Computed values

An Ir-for-In substitution in c-In2O3 (in its lowest form at each charge) was studied in DD-r²SCAN (remark: not checked against measurements), where its (+/0) donor level above the valence band equals 2.60 eV, its dε(+1/0)/dP, referenced to the VBM equals 0 meV/GPa and its pressure coefficient of E_C − ε(+1/0) equals 35 meV/GPa.
O_i in amorphous InGaZnO4 generated with a cooling rate of 3 K/ps (at a site where it rests at charge 0 as a peroxide ion, with O bonded to Zn at 2.08 Å, Ga at 2.20 Å, Zn at 2.21 Å, and O bonded to Ga at 1.93 Å, In at 2.20 Å) was studied in HSE06 (remark: a learned potential made the glass; not checked against measurements, and a related check on crystals missed; one site in one model), where its (0/2-) transition level above the valence band equals 1.78 eV.
Within HISS, a Nb-for-Si substitution in zinc-blende SiGe (an ordered alloy, net spin 0 μB at charge +1 and 1 μB at charge 0) (remark: one charge would lose its carrier to a band; this method missed its lab check) is found to have a (+/0) donor level above the valence band of -0.05 eV and a (+/0) donor level below the conduction band of 1.40 eV.
an intralayer Ni interstitial in free-standing monolayer InSe was studied in dielectric-dependent range-separated hybrid r²SCAN (remark: such values missed their lab check), where its (+/0) donor level above the valence band equals 1.64 eV, its (+/0) donor level below the conduction band equals 1.53 eV and its ε(+1/0) vs. vacuum equals -5.30 eV.
Within r²SCAN with HSE06 band edges, a Nb-for-Al substitution in sapphire (Al2O3) (remark: less sure for a partly filled d or f shell; the host's gap may be too narrow) is found to have a (2+/+) double donor level above the valence band of 3.77 eV, a (2+/+) double donor level below the conduction band of 4.34 eV, a (+/0) donor level above the valence band of 4.86 eV, a (+/0) donor level below the conduction band of 3.25 eV, a (0/-) acceptor level above the valence band of 6.27 eV and a (0/-) acceptor level below the conduction band of 1.84 eV.
Interstitial H adjacent to a C-for-O substitution in monoclinic HfO2 (in its lowest form at each charge) was studied in r2SCAN (remark: its two charges lie on unlike sites or axes; not checked against measurements), where its (+/-) transition level above the valence band equals 2.07 eV, its dε(+1/-1)/dP, referenced to the VBM equals 16 meV/GPa and its pressure coefficient of E_C − ε(+1/-1) equals -10 meV/GPa.
Within DD-r²SCAN, a C monovacancy adjacent to a N-for-C substitution in 4H-SiC (in its lowest form at each charge) (remark: not checked against measurements) is found to have a (0/-) acceptor level above the valence band of 2.32 eV, a dε(0/-1)/dP, referenced to the VBM of 7 meV/GPa and a pressure coefficient of E_C − ε(0/-1) of -4 meV/GPa.
Mg on Si's site next to Sn on Si's site in alpha-quartz SiO2 (P3221) (net spin 1 μB at charge +1 and 0 μB at charge 0) was studied in r2SCAN (remark: it has rearranged away from the named sites; the same atoms are lower as another defect; this method missed its lab check), where its (+/0) donor level above the valence band equals 0.78 eV and its (+/0) donor level below the conduction band equals 5.82 eV.
Within HSE06, a Si-for-Se substitution in α-GeSe is found to have a (0/2-) transition level above the valence band of 0.54 eV and a (0/2-) transition level below the conduction band of 0.83 eV.
A W-for-Al substitution in YAl3N4 (Cm, monoclinic) (an ordered alloy, on the 2a site with 4 N neighbours at a mean 1.96 Å) was studied in HSE06 (remark: spin-orbit coupling matters here, and is left out; less sure for a partly filled d or f shell; a charge may not be stable; the host's gap may be too narrow), where its (2+/+) double donor level above the valence band equals 2.62 eV and its (2+/+) double donor level below the conduction band equals 1.12 eV.
an interstitial In in organosilicate glass (SiCOH), CH3/Si = 1/3 (mean over cells' lowest sites) was studied in DD-PBE0 on r²SCAN geometries (remark: not checked against measurements; the glass is a bond-switching model), where its (2+/+) double donor level above the valence band equals 2.06 eV and its (+/0) donor level above the valence band equals 6.93 eV.
O2 on S's site in free-standing monolayer 1T-SnS2 was studied in rev-vdW-DF2 (remark: one charge is never the lowest in HSE06 (negative U); such values missed their lab check), where its (2+/+) double donor level above the valence band equals 0.10 eV, its (2+/+) double donor level below the conduction band equals 1.38 eV, its ε(+2/+1) vs. vacuum equals -6.84 eV, its (+/0) donor level above the valence band equals -0.10 eV, its (+/0) donor level below the conduction band equals 1.59 eV and its ε(+1/0) vs. vacuum equals -7.05 eV.
an interstitial metal atom, Ru, in organosilicate low-k dielectric (SiCOH) with [CH3]/[Si] = 2/3 (mean over cells' lowest sites) was studied in HSE06 on r²SCAN geometries (remark: not checked against measurements; the glass is a bond-switching model), where its (2+/+) double donor level above the valence band equals 1.63 eV, its (+/0) donor level above the valence band equals 3.41 eV and its (0/-) acceptor level above the valence band equals 5.53 eV.
An In-for-Te substitution in α-TeO2 (P4_12_12, tetragonal) was studied in G0W0 from r²SCAN + r²SCAN relaxation energies (remark: the host's gap may be too narrow; the carriers probably lie mostly on the host's atoms; not converged with the cell's size; not checked against measurements), where its (-/3-) transition level above the valence band equals 3.41 eV.
Interstitial Al in GaP was studied in r²SCAN with HSE06 band edges (remark: a lower state may be missing; the guest may have taken a host atom's site), where its (+/-) transition level above the valence band equals 2.14 eV and its (+/-) transition level below the conduction band equals 0.12 eV.
A B-for-Al substitution in yttrium aluminum garnet (Y3Al5O12) (on the 24d site with 4 O neighbours at a mean 1.77 Å) was studied in HSE06 (remark: a charge may not be stable; the carriers may be the host's own; the host's gap may be too narrow), where its (2+/+) double donor level above the valence band equals 0.81 eV and its (2+/+) double donor level below the conduction band equals 5.49 eV.
O-site N in amorphous Ga-Zn mixed oxide ([Ga]:[Zn] = 5:1) (at an O site originally bonded to Ga at 1.84 Å, Ga at 1.92 Å, Ga at 1.96 Å) was studied in r2SCAN (remark: a learned potential made the glass; not checked against measurements, and a related check on crystals missed; one site in one model), where its (+/-) transition level above the valence band equals 1.01 eV.
Within r²SCAN+rVV10 with spin–orbit coupling, a vacancy of W in free-standing monolayer WSi2N4 (remark: such values missed their lab check) is found to have a (0/-) acceptor level above the valence band of 0.99 eV, a (0/-) acceptor level below the conduction band of 1.23 eV, an ε(0/-1) vs. vacuum of -4.22 eV, a (-/2-) double acceptor level above the valence band of 1.92 eV, a (-/2-) double acceptor level below the conduction band of 0.31 eV and an ε(-1/-2) vs. vacuum of -3.29 eV.
Within dielectric-dependent range-separated hybrid r²SCAN, a vacancy of Zr in free-standing monolayer ZrNCl (β) (remark: such values missed their lab check) is found to have a (0/-) acceptor level above the valence band of 2.28 eV, a (0/-) acceptor level below the conduction band of 1.61 eV, an ε(0/-1) vs. vacuum of -5.69 eV, a (-/2-) double acceptor level above the valence band of 3.01 eV, a (-/2-) double acceptor level below the conduction band of 0.87 eV and an ε(-1/-2) vs. vacuum of -4.96 eV.
Within DD-RSH-CAM, a Zn-for-Al substitution in AlN (remark: a lower state may be missing; this method missed its lab check) is found to have a (+/0) donor level above the valence band of 0.65 eV, a (+/0) donor level below the conduction band of 5.75 eV, a (0/-) acceptor level above the valence band of 1.51 eV and a (0/-) acceptor level below the conduction band of 4.89 eV. In experiments on AlN (wurtzite, P63mc), the defect level above the valence band is 740 meV (film, for Zn, acceptor, photoluminescence).
Within HISS, an In monovacancy in InP (net spin 1 μB at charge 0 and 2 μB at charge -1, in a metastable form at charge 0) (remark: the same atoms are lower as another defect; may be a broken-symmetry spin state; the spin is unsure; this method missed its lab check) is found to have a (0/-) acceptor level above the valence band of 0.65 eV and a (0/-) acceptor level below the conduction band of 1.08 eV.
Within G0W0 from r²SCAN + r²SCAN relaxation energies, a Co-for-Mg substitution in MgO (remark: less sure for a partly filled d or f shell; the host's gap may be too narrow; not converged with the cell's size; not checked against measurements) is found to have a (2+/+) double donor level above the valence band of 1.28 eV.
C_P point defect in unsupported 1L black phosphorus was studied in r²SCAN+rVV10 with spin–orbit coupling (remark: such values missed their lab check), where its (0/-) acceptor level above the valence band equals 0.76 eV, its (0/-) acceptor level below the conduction band equals 0.27 eV and its ε(0/-1) vs. vacuum equals -4.43 eV.
Within r²SCAN with HSE06 band edges, a B-for-O substitution in rhombohedral YOF (R-3m, rhombohedral) (remark: the host's gap may be too narrow) is found to have a (3+/+) transition level above the valence band of 4.12 eV, a (3+/+) transition level below the conduction band of 2.52 eV, a (+/-) transition level above the valence band of 4.51 eV, a (+/-) transition level below the conduction band of 2.13 eV, a (-/2-) double acceptor level above the valence band of 5.03 eV and a (-/2-) double acceptor level below the conduction band of 1.61 eV.
Within HSE06, interstitial N in ZnTe (remark: a lower state may be missing; spin-orbit coupling matters here, and is left out; this method missed its lab check) is found to have a (+/0) donor level above the valence band of 0.32 eV, a (+/0) donor level below the conduction band of 2.00 eV, a (0/-) acceptor level above the valence band of 1.06 eV and a (0/-) acceptor level below the conduction band of 1.26 eV.
an extra Sb atom in amorphous SiO2 (mean over cells' lowest sites) was studied in DD-PBE0 on r²SCAN geometries (remark: not checked against measurements; a learned potential made the glass), where its (3+/2+) triple donor level above the valence band equals 3.09 eV, its (2+/+) double donor level above the valence band equals 3.95 eV, its (+/0) donor level above the valence band equals 5.42 eV and its (0/-) acceptor level above the valence band equals 8.05 eV.
Interstitial Ar in rhombohedral BaTiO3 was studied in r²SCAN with HSE06 band edges (remark: the carriers may be the host's own; a lower state may be missing; the guest may have taken a host atom's site; the host's gap is unsure; the carriers probably lie mostly on the host's atoms), where its (3+/2+) triple donor level above the valence band equals 0.81 eV, its (3+/2+) triple donor level below the conduction band equals 3.15 eV, its (2+/0) transition level above the valence band equals 2.40 eV and its (2+/0) transition level below the conduction band equals 1.56 eV.
Within r²SCAN+rVV10, Ta_Mo in free-standing monolayer 2H-MoS2 (remark: such values missed their lab check) is found to have a (+/0) donor level above the valence band of -0.28 eV, a (+/0) donor level below the conduction band of 2.05 eV, an ε(+1/0) vs. vacuum of -6.44 eV, a (0/-) acceptor level above the valence band of 0.54 eV, a (0/-) acceptor level below the conduction band of 1.22 eV and an ε(0/-1) vs. vacuum of -5.62 eV.
Within r2SCAN, an Y monovacancy in cubic Y2O3 (in its lowest form at each charge) (remark: its two charges lie on unlike sites or axes; not checked against measurements) is found to have a (0/3-) transition level above the valence band of 0.98 eV, a dε(0/-3)/dP, referenced to the VBM of 19 meV/GPa and a pressure coefficient of E_C − ε(0/-3) of 8 meV/GPa.
Interstitial C in Dy2O3 (Ia-3) was studied in r²SCAN with HSE06 band edges (remark: a lower state may be missing; a charge may not be stable; the host's gap may be too narrow; 4f levels left out), where its (+/0) donor level above the valence band equals 3.43 eV, its (+/0) donor level below the conduction band equals 2.02 eV, its (0/-) acceptor level above the valence band equals 3.59 eV and its (0/-) acceptor level below the conduction band equals 1.86 eV.
A C-for-N substitution in Si2ON2 (Cmc2_1, orthorhombic) was studied in r²SCAN with HSE06 band edges (remark: the host's gap may be too narrow; this method missed its lab check), where its (0/-) acceptor level above the valence band equals 2.80 eV and its (0/-) acceptor level below the conduction band equals 3.82 eV.
Within HSE06, interstitial H adjacent to interstitial H in hexagonal La2O3 (P-3m1, trigonal) (in its lowest form at each charge) (remark: not checked against measurements) is found to have a (2+/0) transition level above the valence band of 3.16 eV, a dε(+2/0)/dP, referenced to the VBM of -48 meV/GPa and a pressure coefficient of E_C − ε(+2/0) of 53 meV/GPa.